1. clean Ge(001)-2×1, neutral Ga atom on Ge's site, 1.28 nm² cell: RPBE//r2SCAN+rVV10 (remark: r2SCAN+rVV10 missed its lab check; may include the trapping of the dopant's carrier) E_seg, 9th → 6th layer (negative if favorable) -0.02 eV
2. Si(001)-(2×1)-Br surface, neutral C atom on Si's site, surface cell area 2.36 nm²: ωB97M-V//r2SCAN+rVV10 (remark: r2SCAN+rVV10 missed its lab check) E_seg, 9th → 6th layer (negative if favorable) -0.03 eV
3. Cl-covered Si(001)-2×1, neutral Pb atom on Si's site, 2.36 nm² cell: rev-vdW-DF2//r2SCAN+rVV10 (remark: r2SCAN+rVV10 missed its lab check) E_seg, 9th → 6th layer (negative if favorable) -0.02 eV
4. clean Ge(001)-2×1 with −3.0% in-plane biaxial strain, neutral As atom on Ge's site, surface cell area 1.20 nm²: rev-vdW-DF2//r2SCAN+rVV10 (remark: r2SCAN+rVV10 missed its lab check) E_seg, 9th → 6th layer (negative if favorable) -0.13 eV
5. Ge(001)-(2×1)-Cl surface, neutral P atom on Ge's site, surface cell area 1.28 nm²: rev-vdW-DF2//r2SCAN+rVV10 (remark: r2SCAN+rVV10 missed its lab check) E_seg, 9th → 6th layer (negative if favorable) -0.09 eV, segregation energy from the ninth atomic layer to the top atomic layer, with that site's Cl gone to the gas as ½ Cl2 (negative if favourable) 0.75 eV
6. H-covered Si(001)-2×1, strained by −1.5% in its plane, neutral P atom on Si's site, 2.29 nm² cell: rev-vdW-DF2//r2SCAN+rVV10 (remark: r2SCAN+rVV10 missed its lab check) E_seg, 9th → 6th layer (negative if favorable) 0.01 eV, segregation energy from the ninth atomic layer to the top atomic layer, with that site's H gone to the gas as ½ H2 (negative if favourable) -0.60 eV
7. Ge(001)-(2×1)-Cl surface, neutral Sn atom on Ge's site, surface cell area 1.28 nm²: r2SCAN+rVV10 (remark: this method missed its lab check) E_seg, 9th → 6th layer (negative if favorable) -0.01 eV
8. clean silicon (001) surface with a 2×1 reconstruction, neutral Bi atom on Si's site, surface cell area 2.36 nm²: rev-vdW-DF2//r2SCAN+rVV10 (remark: r2SCAN+rVV10 missed its lab check) E_seg, 9th → 6th layer (negative if favorable) -0.13 eV